First-principles data

AlCu₄Sc (F4̄3m), substitutional Zn impurity at the Al site (Zn_Al), 1 in 4
functional: DFT-HSE06
average DOS within approximately ±0.4 eV of the Fermi level: 0.262 states/eV per atom

ordered W₀.₂₅Mo₀.₇₅P₁.₅Sb₀.₅ (Cm)
functional: DFT-r2SCAN
average DOS within approximately ±0.4 eV of the Fermi level: 0.193 states/eV per atom
isotropic shear modulus μ (Hill approximation): 111.0 GPa
Hill Young's modulus E_H: 270.3 GPa
Poisson's ratio ν_H in the Hill approximation: 0.217
speed of sound (longitudinal, polycrystalline): 6.364 km s⁻¹
polycrystalline transverse sound velocity: 3.824 km s⁻¹

ordered LaPt₂Ga₀.₅Al₁.₅ (P4̄m2), neutral H in an interstitial position (Hᵢ), 40-atom cell
functional: MVS
average DOS within approximately ±0.4 eV of the Fermi level: 0.638 states/eV per atom

TiAl3 (I4/mmm), Zr substituting for Ti (site 1 of 2), 25% Zr
functional: SCAN
average DOS within approximately ±0.4 eV of the Fermi level: 0.359 states/eV per atom

WN (Pm-3m)
functional: DFT-HSE06
average DOS within approximately ±0.4 eV of the Fermi level: 0.201 states/eV per atom

ZrWMo2S8 (P3m1), neutral S vacancy (site 8 of 8), 36-atom cell
functional: GFN1-xTB (tight binding)
remark: doubtful: it relaxed to a cell whose proportions differ from the given one's by over 8%
average DOS within approximately ±0.4 eV of the Fermi level: 0.379 states/eV per atom

manganese distannide (MnSn₂) (I4/mcm), substitutional Ca impurity at the Mn site (Ca_Mn), 25% Ca
functional: DFT-HSE06
average DOS within approximately ±0.4 eV of the Fermi level: 0.436 states/eV per atom
spin polarization around the Fermi energy: -25.49 %
M_tot per cell: 11.48 Bohr magnetons
maximum spin magnetic moment on a single atom: 4.481 Bohr magnetons

Rh5Ga2Ge (Pbam)
functional: DFT-r2SCAN
average DOS within approximately ±0.4 eV of the Fermi level: 0.523 states/eV per atom

PtLa₂Ge₃ (Pmm2), substitutional Lu impurity at the La site (Lu_La) (next to 10 Ge and 2 Pt), 1 in 8
functional: r2SCAN-L
average DOS within approximately ±0.4 eV of the Fermi level: 0.434 states/eV per atom

D88 Zr₅Si₃, substitutional Pb impurity at the Si site (Pb_Si), 16.7% Pb
functional: DFT (LDA)
average DOS within approximately ±0.4 eV of the Fermi level: 0.583 states/eV per atom

Ga₃Zr₁₀Sb₃ (P6̄2m), neutral Ga vacancy defect (v_Ga), 32-atom cell
functional: BLYP
average DOS within approximately ±0.4 eV of the Fermi level: 0.784 states/eV per atom

SnCu₂Pd₂ (C2/m), substitutional Zn impurity at the Pd site (Zn_Pd), 1 in 12
functional: HSEsol
average DOS within approximately ±0.4 eV of the Fermi level: 0.257 states/eV per atom

GdNi2O4 (I41/a), neutral Ni-on-Gd antisite, 28-atom cell
functional: DFT-r2SCAN
average DOS within approximately ±0.4 eV of the Fermi level: 0.367 states/eV per atom
spin polarization around the Fermi energy: -48.03 %
M_tot per cell: 27.68 Bohr magnetons
maximum spin magnetic moment on a single atom: 6.756 Bohr magnetons

ordered Hf₀.₅Ti₁.₅Al (P3̄m1), substitutional Zr impurity at the Ti site (Zr_Ti) (14-fold site), 16.7% Zr
functional: SOGGA
average DOS within approximately ±0.4 eV of the Fermi level: 0.955 states/eV per atom

AlMg₃ (Fmmm)
functional: LAK
average DOS within approximately ±0.4 eV of the Fermi level: 0.365 states/eV per atom

FeRu₂HfC (P4/mmm), neutral antisite Hf on the Ru sublattice (Hf_Ru), 30-atom cell
functional: DFT-PBEsol
average DOS within approximately ±0.4 eV of the Fermi level: 0.551 states/eV per atom

In₅CoLa (P4/mmm), neutral antisite In on the Co sublattice (In_Co), 28-atom cell
functional: DFT-HSE06
average DOS within approximately ±0.4 eV of the Fermi level: 0.377 states/eV per atom

Ga₂Pd₅Mg (I4/mmm), neutral antisite Mg on the Ga sublattice (Mg_Ga), 32-atom cell
functional: DFT-r2SCAN
average DOS within approximately ±0.4 eV of the Fermi level: 0.266 states/eV per atom

RuNi2Cu2Al5 (Amm2)
functional: optB88-vdW
average DOS within approximately ±0.4 eV of the Fermi level: 0.302 states/eV per atom

HfPt3Se6Te2 (P3m1), neutral Pt-on-Te antisite (site 1 of 2), 36-atom cell
functional: rVV10
average DOS within approximately ±0.4 eV of the Fermi level: 0.271 states/eV per atom

Mo₃TaS₇Se (P3m1), neutral antisite Se on the S sublattice (Se_S) (site 3 of 7), 48-atom cell
functional: rVV10
average DOS within approximately ±0.4 eV of the Fermi level: 0.202 states/eV per atom

Sc2Ru12P7 (P-6)
functional: r2SCAN+SOC
average DOS within approximately ±0.4 eV of the Fermi level: 0.491 states/eV per atom

AgPt₆Ir (P4/mmm)
functional: DFT-HSE06
average DOS within approximately ±0.4 eV of the Fermi level: 0.860 states/eV per atom

η-Sn₄Au (Ccce)
functional: DFT-r2SCAN
average DOS within approximately ±0.4 eV of the Fermi level: 0.387 states/eV per atom

SnSi6C2Ge5 (P1), neutral Si vacancy (site 2 of 6), 28-atom cell
functional: r2SCAN+rVV10
average DOS within approximately ±0.4 eV of the Fermi level: 0.197 states/eV per atom

NiIr₇Fe₄ (P3̄m1)
functional: OFR2
remark: doubtful
average DOS within approximately ±0.4 eV of the Fermi level: 1.034 states/eV per atom
spin polarization around the Fermi energy: 5.81 %
maximum spin magnetic moment on a single atom: 2.557 Bohr magnetons

Pt₂Sn₂TaSe₁₀ (P3̄m1)
functional: optB88-vdW
average DOS within approximately ±0.4 eV of the Fermi level: 0.224 states/eV per atom

modified-fluorite ruthenium oxide, substitutional Br impurity at the O site (Br_O), 1 in 16
functional: AM05
average DOS within approximately ±0.4 eV of the Fermi level: 0.551 states/eV per atom

Cu₆YGe₂ (P4/mmm)
functional: DFT-HSE06
average DOS within approximately ±0.4 eV of the Fermi level: 0.258 states/eV per atom

Fe₄HfMg (F4̄3m), substitutional Os impurity at the Fe site (Os_Fe), 1 in 16
functional: TM
average DOS within approximately ±0.4 eV of the Fermi level: 0.765 states/eV per atom
spin polarization around the Fermi energy: -3.36 %
M_tot per cell: 23.28 Bohr magnetons
maximum spin magnetic moment on a single atom: 1.816 Bohr magnetons

RhIrCa₂Ge₄ (Amm2)
functional: mBEEF
average DOS within approximately ±0.4 eV of the Fermi level: 0.407 states/eV per atom

SrCa2Pd2 (P4/mbm), neutral Ca vacancy, 30-atom cell
functional: r2SCAN+D3(BJ)
average DOS within approximately ±0.4 eV of the Fermi level: 0.437 states/eV per atom